DFT results

With PBE, we obtain for Na2RuO3 in C2/m an average distance from Ru to its 6 nearest neighbors of 2.047 Å.